{"compound": "amorphous SiO₂ with 4.1 OH/nm²", "system": "reaction O-H* + HfCpCl3 → O-Hf(C5H5)Cl2* + HCl (HfCpCl3 = trichloro(cyclopentadienyl)hafnium) at a full inhibitor layer of acetic acid (bound by AcOH + OH* → C2H3O2* + H2O; 3.4 per nm²), less one molecule per cell,, 1.45 nm² surface unit cell, gas-phase pressure of 10 Pa", "method": "transition-state theory on rev-vdW-DF2//r2SCAN+rVV10", "remark": "not checked against measurements; one patch of a glass that a learned potential made; the slab has a lower form; with estimated vibrations", "log10 of the net rate per site in s⁻¹ at 150 °C, for this reaction in the absence of competing ones": 0.4, "log10 of the net rate per site in s⁻¹ at 250 °C, for this reaction in the absence of competing ones": 0.1, "log10 of the net rate per site in s⁻¹ at 350 °C, for this reaction in the absence of competing ones": 0.0}